Q: What does r2SCAN+U+rVV10 give for As₂NiO₄ (P4₂/mbc, tetragonal)?
A: The ρ is 4.78 g/cm^3 and the energy above the lowest-energy combination of other phases is -39 meV/atom.